Calculated properties

DFT-HSE06 predicts that a neutral vacancy on the S sublattice (V_S) in In₃AsS₂ in Immm (30-atom host supercell) has an electronic DOS in a window of about ±0.4 eV centered on the Fermi energy of 0.228 states/eV per atom.
DFT-r2SCAN gives Cd substituting for In in Zr2InAl in I-4m2 (20% Cd) a lattice parameter along the a axis of 4.168 Å, a lattice parameter c of 9.674 Å, a mean distance between the dopant and its 12 nearest neighbours of 3.107 Å and a volumetric strain based on volume per atom of -0.427 %.
HISS gives PdCo₂Ge₂ (101) in P4/mbm (8.8 Å thin film) a magnetic moment per atom of 0.63 μB/atom.
rSCAN gives a Sb dopant on a S site (Sb_S) in TaSnS₂Se₂ in P3̄m1 (1 out of 8) an electronic DOS in a window of about ±0.4 eV centered on the Fermi energy of 0.356 states/eV per atom.
DFT-HSE06 gives IrAg₂CuAl₄ (112̄0) in P3m1 (8.4 Å thin film) (remark: doubtful: the cells may differ in a second way, such as a distortion that only some of them made, so their differences needn't come from the stated change) an E_vac − EF of 4.48 eV.
DFT-HSE06 predicts that an Al dopant on a Fe site (Al_Fe) in FeCo₃PtNi₃ in R3̄m (1 out of 4) has an electronic DOS in a window of about ±0.4 eV centered on the Fermi energy of 0.280 states/eV per atom, a spin polarisation near the Fermi level of -33.11 %, a net spin magnetisation per cell of 44.3 Bohr magnetons and a maximum site-projected spin moment of 3.376 Bohr magnetons.
DFT-r2SCAN predicts that a neutral O interstitial in Sr3Ca2Sb3 in P63/mcm (32-atom cell) has an electronic DOS in a window of about ±0.4 eV centered on the Fermi energy of 0.210 states/eV per atom.
optB86b-vdW predicts that a Ga dopant on a Mo site (Ga_Mo) in A15 Mo₃Pt in Pm3̄n (1 out of 24) has an electronic DOS in a window of about ±0.4 eV centered on the Fermi energy of 0.979 states/eV per atom.